Computed values

Calculations on the In(Si) defect in ZnCdSi₂P₄ (space group I4̄, no. 82) with the study of a defect (r2SCAN, against HSE06's band edges) yield a defect formation energy at mid-gap under the most favorable growth conditions of 0.49 eV.
With the study of a defect (r2SCAN, against HSE06's band edges), we obtain for the Mo(Zr) defect in ZrO₂ (space group Pca2₁, no. 29) a defect formation energy at mid-gap under the most favorable growth conditions of 0.89 eV.
With the study of a defect (r2SCAN+rVV10, against HSE06's band edges), we obtain for the Hᵢ defect in Sn₂Zn₂SbP₃ (space group C2, no. 5) a defect formation energy at mid-gap under the most favorable growth conditions of 1.45 eV.
With the study of a defect (r2SCAN, against HSE06's band edges), we obtain for the Mgᵢ defect in Zn₂K₂O₃ (space group P2₁/c, no. 14) a defect formation energy at mid-gap under the most favorable growth conditions of 2.08 eV and an interstitial E_f at E_F = E_g/2 (elemental chemical potential) of -0.52 eV.
With the study of a defect (r2SCAN, against HSE06's band edges, with one trapped carrier's self-interaction removed), we obtain for the Caᵢ defect in ZnGeO₃ ilmenite a defect formation energy at mid-gap under the most favorable growth conditions of 2.86 eV and an interstitial E_f at E_F = E_g/2 (elemental chemical potential) of -1.79 eV.
Calculations on the Cuᵢ defect in ReTe₂ (space group P1̄, no. 2) with the study of a defect (r2SCAN+rVV10, against HSE06's band edges) yield a defect formation energy at mid-gap under the most favorable growth conditions of 1.10 eV and an interstitial E_f at E_F = E_g/2 (elemental chemical potential) of 1.10 eV.
Calculations on B on Ti's site in Ti2SnO6 (space group P-31m) with the study of a defect (r2SCAN, against HSE06's band edges) yield a defect formation energy at mid-gap under the most favorable growth conditions of 1.40 eV.
Calculations on the Cuᵢ defect in YLa₃O₆ (space group R3̄, no. 148) with the study of a defect (r2SCAN, against HSE06's band edges) yield a defect formation energy at mid-gap under the most favorable growth conditions of 1.75 eV and an interstitial E_f at E_F = E_g/2 (elemental chemical potential) of 1.75 eV.